Computed values

Crystal, Space group, Theory, Average interband ε₂ between 800 and 2500 nm
ScNi4Sn6, I-42m, r2SCAN meta-GGA, 34
Sc2AsTe, "P6_3/mmc, no. 194", r2SCAN meta-GGA, 7.0
LaCaGe2, "Amm2, no. 38", r2SCAN meta-GGA, 19
AgCo2Zr2, "P4/mbm, no. 127", r2SCAN meta-GGA, 36
Bi2Ni2La, "P4/nmm, no. 129", r2SCAN meta-GGA, 32
Pt2Nb5Ti, "P-4m2, no. 115", r2SCAN meta-GGA, 68
ErNiGe2, Cmcm, r2SCAN meta-GGA, 28
Ga2ZnY3, "P-3m1, no. 164", r2SCAN meta-GGA, 19
AlCuPdZr, "F-43m, no. 216", r2SCAN meta-GGA, 29
Ru4Zr3P4, "Immm, no. 71", r2SCAN meta-GGA, 29
Sc8Ge3PS4, R-3m, r2SCAN meta-GGA, 11
Ag9Au2Zn, P4/mmm, r2SCAN meta-GGA, 23